crystal & case & functional & remark & result \\
\hline
indium gallium oxide (amorphous, 1 In per 1 Ga) & O atom (bonded to 2 In and 2 Ga at 1.83 to 2.58 Å), defect-free, quenched sample 2 & LAK on r²SCAN geometries & such values missed their lab check; a learned potential made the glass & ¹⁷O QCC (C_Q) 3.65 MHz \\
amorphous InGaZnO4 generated with a cooling rate of 270 K/ps & O atom (bonded to 2 In and 2 Zn; 3.59 Å from the defect) at an O vacancy holding one H (charge +1; as H on metal; the missing O was bonded to 1 In and 3 Zn; nearest metals Zn at 1.9 Å, Zn at 2.3 Å, In at 2.6 Å, Zn at 2.9 Å and Ga at 3.2 Å) & r²SCAN & such values missed their lab check; a learned potential made the glass; includes a lasting rearrangement of the glass & ¹⁷O QCC (C_Q) -1.95 MHz; ηQ 0.39 \\
gallium zinc oxide (amorphous, 1 Ga per 1 Zn) & O atom (bonded to 2 Ga and 1 Zn; 3.27 Å from the defect) at an O vacancy holding one H (charge +1; as H on metal; the missing O was bonded to 1 Ga and 3 Zn; nearest metals Zn at 1.7 Å, Zn at 1.8 Å, Zn at 2.6 Å, Ga at 3.2 Å and Ga at 3.2 Å) & r²SCAN & such values missed their lab check; a learned potential made the glass; includes a lasting rearrangement of the glass & ¹⁷O QCC (C_Q) 5.70 MHz; ηQ 0.10 \\
amorphous In-Ga-Zn oxide (In:Ga:Zn = 2:2:1) & O atom (bonded to 1 In, 1 Ga and 2 Zn at 1.87 to 2.21 Å), defect-free, quenched sample 1 & LAK on r²SCAN geometries & such values missed their lab check; a learned potential made the glass & ¹⁷O QCC (C_Q) 3.22 MHz \\
amorphous phase of In-Ga-Zn-O with 4:2:3 cation stoichiometry & O atom (bonded to 2 In and 1 Zn; to 3 In and 1 Zn without the defect; 2.69 Å from the defect) at interstitial H (charge -1; as a hydroxyl; nearest metals Zn at 2.3 Å, Zn at 2.5 Å, Zn at 2.7 Å, In at 2.7 Å and In at 2.8 Å) & LAK on r²SCAN geometries & such values missed their lab check; a learned potential made the glass; it may ionize in a larger cell; metals trap two of the electrons, and in HSE06 such forms are almost never as stable as charge +1 & ¹⁷O QCC (C_Q) 2.26 MHz \\
amorphous In-Ga-Zn oxide (In:Ga:Zn = 3:1:2) & O atom (bonded to 3 In; 2.96 Å from the defect) at interstitial H (charge -1; as H on metal; nearest metals In at 1.7 Å, Ga at 2.9 Å, In at 3.0 Å, In at 3.4 Å and In at 3.4 Å) & HSE06 on r²SCAN geometries & such values missed their lab check; a learned potential made the glass; usually not the lowest form at this charge & ¹⁷O QCC (C_Q) 6.52 MHz \\
amorphous phase of In-Ga-Zn-O with 2:1:2 cation stoichiometry & O atom (bonded to 1 In, 1 Ga and 1 Zn; 3.37 Å from the defect) at an O vacancy (charge 0; the missing O was bonded to 3 In and 1 Ga; nearest metals Ga at 1.6 Å, In at 1.9 Å, In at 2.4 Å, In at 2.4 Å and Ga at 3.5 Å) & HSE06 on r²SCAN geometries & such values missed their lab check; a learned potential made the glass & ¹⁷O QCC (C_Q) 4.56 MHz \\
amorphous phase of In-Ga-Zn-O with 1:3:2 cation stoichiometry & O atom (bonded to 1 Ga and 2 Zn; to 1 In, 1 Ga and 2 Zn without the defect; 1.90 Å from the defect) at an O vacancy holding one H (charge -1; as H on metal; the missing O was bonded to 2 Ga and 1 Zn; nearest metals Zn at 1.2 Å, Ga at 1.8 Å, Ga at 2.2 Å, Zn at 3.1 Å and Zn at 3.6 Å) & HSE06 on r²SCAN geometries & such values missed their lab check; a learned potential made the glass; metals trap two of the electrons, and in HSE06 such forms are almost never as stable as charge +1; includes a lasting rearrangement of the glass & ¹⁷O QCC (C_Q) 4.80 MHz \\
In2O3 in the amorphous state & O atom (bonded to 3 In at 2.10 to 2.26 Å), defect-free, quenched sample 2 & HSE06 on r²SCAN geometries & such values missed their lab check; a learned potential made the glass & ¹⁷O QCC (C_Q) 5.96 MHz \\
indium gallium oxide (amorphous, 1 In per 5 Ga) & O atom (bonded to 3 Ga; 2.55 Å from the defect) at interstitial H (charge -1; as a hydroxyl; nearest metals Ga at 2.3 Å, Ga at 2.4 Å, In at 2.6 Å, Ga at 2.8 Å and Ga at 3.0 Å) & LAK on r²SCAN geometries & such values missed their lab check; a learned potential made the glass; metals trap two of the electrons, and in HSE06 such forms are almost never as stable as charge +1 & ¹⁷O QCC (C_Q) 4.74 MHz \\
indium gallium oxide (amorphous, 2 In per 1 Ga) & O atom (bonded to 3 In and 1 Ga; 3.16 Å from the defect) at an O vacancy (charge 0; the missing O was bonded to 2 In and 1 Ga; nearest metals In at 1.5 Å, In at 1.8 Å, Ga at 1.9 Å, Ga at 3.5 Å and In at 3.6 Å) & r²SCAN & such values missed their lab check; a learned potential made the glass & ¹⁷O QCC (C_Q) 1.22 MHz; ηQ 0.46 \\
indium gallium oxide (amorphous, 3 In per 1 Ga) & O atom (bonded to 4 In; 2.89 Å from the defect) at an O vacancy holding two H (charge 0; as two H on metals; the missing O was bonded to 2 In and 2 Ga; nearest metals Ga at 2.1 Å, In at 2.1 Å, Ga at 2.2 Å, In at 2.5 Å and Ga at 3.3 Å) & LAK on r²SCAN geometries & such values missed their lab check; a learned potential made the glass & ¹⁷O QCC (C_Q) 1.80 MHz \\
amorphous In-Ga-Zn oxide (In:Ga:Zn = 1:3:6) & O atom (bonded to 4 Zn; to 3 Zn without the defect; 3.35 Å from the defect) at interstitial H (charge -1; as a hydroxyl; nearest metals Zn at 2.5 Å, Ga at 2.5 Å, In at 2.6 Å, Zn at 2.6 Å and Zn at 2.9 Å) & HSE06 on r²SCAN geometries & such values missed their lab check; a learned potential made the glass; metals trap two of the electrons, and in HSE06 such forms are almost never as stable as charge +1; includes a lasting rearrangement of the glass & ¹⁷O QCC (C_Q) -1.87 MHz \\
amorphous In-Ga-Zn oxide (In:Ga:Zn = 1:1:2) & O atom (bonded to 2 In and 2 Zn; 2.81 Å from the defect) at interstitial H (charge -1; as H on metal; nearest metals Zn at 1.7 Å, In at 2.0 Å, Zn at 2.5 Å, Ga at 3.1 Å and Zn at 3.1 Å) & HSE06 on r²SCAN geometries & such values missed their lab check; a learned potential made the glass; usually not the lowest form at this charge & ¹⁷O QCC (C_Q) 0.92 MHz \\
amorphous Ga-Zn oxide (Ga:Zn = 5:1) & O atom (bonded to 3 Ga; 2.73 Å from the defect) at interstitial H (charge +1; as a hydroxyl; nearest metals Ga at 2.3 Å, Ga at 2.4 Å, Ga at 2.5 Å, Ga at 2.5 Å and Ga at 3.1 Å) & r²SCAN & such values missed their lab check; a learned potential made the glass & ¹⁷O QCC (C_Q) 6.14 MHz; ηQ 0.27 \\
Ga2O3 in the amorphous state & O atom (bonded to 3 Ga at 1.81 to 1.90 Å) (the higher in coupling of 2 such), defect-free, quenched sample 1 & LAK on r²SCAN geometries & such values missed their lab check; a learned potential made the glass & ¹⁷O QCC (C_Q) 5.70 MHz \\
amorphous phase of In-Ga-Zn-O with 3:1:1 cation stoichiometry & O atom (bonded to 2 In, 1 Ga and 1 Zn at 1.85 to 2.25 Å), defect-free, quenched sample 2 & HSE06 on r²SCAN geometries & such values missed their lab check; a learned potential made the glass & ¹⁷O QCC (C_Q) 3.19 MHz \\
amorphous phase of In-Ga-Zn-O with 1:1:4 cation stoichiometry & O atom (bonded to 1 Ga and 3 Zn; 3.34 Å from the defect) at interstitial H (charge -1; as a hydroxyl; nearest metals Ga at 2.4 Å, Zn at 2.5 Å, Zn at 2.6 Å, Ga at 2.8 Å and Ga at 3.0 Å) & HSE06 on r²SCAN geometries & such values missed their lab check; a learned potential made the glass; it may ionize in a larger cell; metals trap two of the electrons, and in HSE06 such forms are almost never as stable as charge +1 & ¹⁷O QCC (C_Q) -4.08 MHz \\
amorphous phase of In-Ga-Zn-O with 2:1:1 cation stoichiometry & O atom (bonded to 2 In and 1 Ga at 1.83 to 2.21 Å), defect-free, quenched sample 5 & LAK on r²SCAN geometries & such values missed their lab check; a learned potential made the glass & ¹⁷O QCC (C_Q) 4.65 MHz \\
indium gallium oxide (amorphous, 1 In per 2 Ga) & O atom (bonded to 3 In and 1 Ga; 2.87 Å from the defect) at interstitial H (charge -1; as H on metal; nearest metals In at 1.8 Å, Ga at 1.9 Å, Ga at 3.2 Å, In at 3.3 Å and Ga at 3.7 Å) & r²SCAN & such values missed their lab check; a learned potential made the glass; usually not the lowest form at this charge & ¹⁷O QCC (C_Q) -2.70 MHz; ηQ 0.68 \\
amorphous In-Ga-Zn oxide (In:Ga:Zn = 5:1:6) & O atom (bonded to 1 In and 3 Zn; 3.03 Å from the defect) at an O vacancy holding one H (charge -1; as H on metal; the missing O was bonded to 2 In and 2 Zn; nearest metals Zn at 2.0 Å, Zn at 2.1 Å, In at 2.1 Å, In at 2.3 Å and In at 3.7 Å) & HSE06 on r²SCAN geometries & such values missed their lab check; a learned potential made the glass; metals trap two of the electrons, and in HSE06 such forms are almost never as stable as charge +1; includes a lasting rearrangement of the glass & ¹⁷O QCC (C_Q) 1.70 MHz \\
amorphous In-Ga-Zn oxide (In:Ga:Zn = 2:3:1) & O atom (bonded to 1 In and 2 Ga at 1.85 to 2.15 Å), defect-free, quenched sample 1 & r²SCAN with semicore states & such values missed their lab check; a learned potential made the glass & ¹⁷O QCC (C_Q) 4.94 MHz \\
indium zinc oxide (amorphous, 1 In per 1 Zn) & O atom (bonded to 2 In and 2 Zn at 2.00 to 2.32 Å), defect-free, quenched sample 2 & r²SCAN with semicore states & such values missed their lab check; a learned potential made the glass & ¹⁷O QCC (C_Q) -2.46 MHz \\
amorphous In-Zn oxide (In:Zn = 1:2) & O atom (bonded to 2 In and 2 Zn; 2.90 Å from the defect) at an O vacancy holding two H (charge 0; as two H on metals; the missing O was bonded to 4 In; nearest metals In at 2.3 Å, In at 2.6 Å, In at 2.6 Å, In at 2.8 Å and Zn at 3.0 Å) & r²SCAN & such values missed their lab check; a learned potential made the glass & ¹⁷O QCC (C_Q) -1.93 MHz; ηQ 0.76 \\